DFT results

According to harmonic transition-state theory on rev-vdW-DF2, the elementary step NH<sub>3</sub>* → NH<sub>2</sub>* + H* on O-covered Ru(0001) with 11.8 preadsorbed O atoms per nm² (simulation cell of 1.02 nm² in the surface plane) (remark: this method missed its lab check on clean surfaces' barriers) has a base-10 logarithm of the forward reaction rate constant in s⁻¹ at 200 °C of -4.8, a base-10 logarithm of the forward reaction rate constant in s⁻¹ at 300 °C of -1.6, a base-10 logarithm of the forward reaction rate constant in s⁻¹ at 400 °C of 0.6 and a 300 °C reverse rate constant per site at unit coverages, log10(k/s⁻¹) of 9.4.
At the harmonic transition-state theory on optB88-vdW//rev-vdW-DF2 level, the dissociation of adsorbed OH into adsorbed H and O on Mo(110) (remark: the same calculation in rev-vdW-DF2 missed its lab check on barriers) shows a base-10 logarithm of the forward reaction rate constant in s⁻¹ at 200 °C of 7.4, a base-10 logarithm of the forward reaction rate constant in s⁻¹ at 300 °C of 8.5, a base-10 logarithm of the forward reaction rate constant in s⁻¹ at 400 °C of 9.2 and a 300 °C reverse rate constant per site at unit coverages, log10(k/s⁻¹) of -2.1.